Simulation summary

- interstitial H near the interface of amorphous ZrO2 on amorphous Al2O3, 1.4 Å into the amorphous Al2O3 from interface 2, bonded to 1 O at charge +1, bonded to 1 Zr at charge -1: DFT-r2SCAN (remark: one site in one model; includes a wider rearrangement of the stack; the H stays a proton, with its electrons on the stack's own atoms; its depth differs with its charge; the same calculation in HSE06 missed its lab check) effective correlation energy U (charge 0) -1.57 eV
- clean 4H-SiC(11$\bar{2}$0) surface, N atom (bonded to 2 C and Hf) of intact adsorbed Hf(NMe2)4, coverage 0.93 × 10¹⁴ cm⁻²: HSE06 ΔSCF on r²SCAN+rVV10 geometries (remark: not checked against measurements; partly dissociated, with a bond stretched by over 18%) core-level N 1s binding-energy shift (relative to N bonded to 2 C and Hf in gaseous Hf(NMe2)4) 1.47 eV
- gas-phase dissociative ionization e⁻ + NbCl5(NMe3) → NbCl5 + NMe3⁺ + 2 e⁻: B2GP-PLYP-D3(BJ)//ωB97X-D3(BJ) (remark: not checked against measurements) thermochemical threshold energy at 0 K 8.77 eV
- MoSi2 (I4/mmm), F migration by the interstitial mechanism, in the fastest direction, within the (001) plane: r²SCAN + harmonic transition-state theory (remark: not checked against measurements; most of the impurity would be trapped at vacancies, so a measured diffusivity would be lower) log10 of the diffusivity in m²/s (100 °C) -13.9, log10 of the diffusivity in m²/s (400 °C) -10.6, log10 of the diffusivity in m²/s (800 °C) -9.1, activation energy of diffusion (Arrhenius slope at 400 °C) 0.55 eV, log10 of the diffusion prefactor D0 in m²/s (400 °C) -6.5
- bare Mo(110), band of the up-and-down vibration of H bonded to three Mo (mixed with the in-plane vibration of H bonded to three Mo; one mode per cell) at the reacting site after the step Et* → CH2=CH2* + H* (earlier: Et is adsorbed alone), 1.1 nm² cell: r²SCAN+rVV10 (remark: such values missed their lab check in r2SCAN+rVV10; the product may have lower forms) harmonic wavenumber 1188 cm-1, harmonic wavenumber with D in place of H 840 cm-1
- chlorinated monoclinic HfO$_2$($\bar{1}$11) (2.3 terminal Cl nm⁻², 6.9 bridging Cl nm⁻²), one impact of a neutral 50 eV Ar atom, normal incidence, impact parameter 0.48 Å to Cl (1.1 Å above the top) and 1.72 Å to Hf (0.6 Å below the top), slab at 0 K, at the instant of peak force on the projectile: DFT-r2SCAN (remark: not checked against measurements; one trajectory, not a mean) potential energy (relative to the slab at rest and the projectile far away) 22.08 eV
- bare CoSi2(111), ending in a Si-Co-Si trilayer, surface Co atom (bonded to 7 Si, and to Si of the adsorbate; 0.5 Å below the adsorbate-free surface's top heavy atom) beside intact adsorbed SiH3, coverage 0.91 per nm²: RPBE ΔSCF on r²SCAN+rVV10 geometries (remark: its lab check passed, but had no case like this) core-level Co 2p3/2 binding-energy shift (relative to the substrate's own line) 0.16 eV
- vanadium carbide (VC) (Fm$\bar{3}$m), O at a vacancy trap on the V sublattice, O coordinated to 5 V, host C in off-lattice positions: DFT-r2SCAN (remark: run without spin, though r2SCAN would give the crystal moments) vibrational energy ħω of O in the fixed host (lowest of three modes) 44 meV, vibrational energy ħω of O in the fixed host (middle of three modes) 46 meV, vibrational energy ħω of O in the fixed host (highest of three modes) 55 meV
- aluminum nitride (AlN), O-Zr pair (O$_{\mathrm{N}}$–Zr$_{\mathrm{Al}}$), charge +1, spin 1/2, about Cs symmetry, nucleus: Al with 4 N at 1.88 to 1.90 Å, 3.28 Å from the atom with the most spin, mean of 2 alike: PBEsol on HSE06 geometries (remark: the isotropic part lacks core polarization) isotropic ²⁷Al hyperfine coupling a 3.59 MHz, axial ²⁷Al hyperfine coupling b (A∥ = a + 2b) 0.86 MHz
- Rh$_2$Si (Pnma), C-vacancy pair (C$_{\mathrm{i}}$–v$_{\mathrm{Rh}}$), Rh vacancy (4c, nearest neighbour Si at 2.47 Å): PBEsol + defect scattering theory (remark: not checked against measurements) residual resistivity in the dilute limit (averaged over directions) 56.9 μΩ cm per at.%
- surface reaction HCOOH(ads) → COOH(ads) + H(ads) on Ir(111) precovered with 1.2 ethylcyclopentadienyl groups per nm², 1.61 nm² surface supercell: RPBE//rev-vdW-DF2 (remark: the clean surface's cell may differ in width) energy of the transition state less that on the clean surface, both relative to the gas 0.07 eV
- H loss from adsorbed Co(CH$_2$CHCH$_2$)(CO)$_3$ to give Co(CH$_2$CHCH)(CO)$_3$* and H* on the Co/Si termination of CoSi(100) after preadsorption of 2.6 N(CH$_3$)$_2$/nm², 1.56 nm² surface supercell: harmonic transition-state theory on rev-vdW-DF2 (remark: this method missed its lab check on clean surfaces' barriers; may be too fast, as any rise to the separated fragments isn't counted) log10 of the reaction probability per collision from the gas (300 °C, if the layer doesn't block it) 0.0
- H_i in a-In-Zn-O (In:Zn = 2:1), structure 1, 168 atoms per cell: r²SCAN + transition-state theory (remark: a learned potential made the glass; the activation energy is too high, to judge by measurements) log10 of the defect's diffusivity in cm²/s (charge +1, at 100 °C) -15.8, log10 of the defect's diffusivity in cm²/s (charge +1, at 200 °C) -12.9, log10 of the defect's diffusivity in cm²/s (charge +1, at 300 °C) -11.0
- amorphous indium-gallium oxide (1:2 In:Ga), O atom (bonded to 2 In and 1 Ga; 3.07 Å from the defect) at interstitial H (charge +1; as a hydroxyl; nearest metals Ga at 2.2 Å, Ga at 2.4 Å, Ga at 2.7 Å, Ga at 2.7 Å and Ga at 2.8 Å): HSE06 on r²SCAN geometries (remark: such values missed their lab check; a learned potential made the glass; includes a lasting rearrangement of the glass) quadrupole coupling C_Q of ¹⁷O 5.58 MHz
- amorphous gallium-zinc oxide (1:1 Ga:Zn), O atom (bonded to 2 Ga and 1 Zn at 1.87 to 1.92 Å), quenched structure 7, no defects: DFT-r2SCAN (remark: such values missed their lab check; a learned potential made the glass) quadrupole coupling C_Q of ¹⁷O 4.58 MHz, field-gradient asymmetry η 0.33
- the gas-phase dissociative ionization e⁻ + NbCl5(AsH3) → NbCl4(AsH3)⁺ + Cl + 2 e⁻: CCSD(T)//ωB97X-D3(BJ) (remark: not checked against measurements) thermochemical threshold energy at 0 K 10.34 eV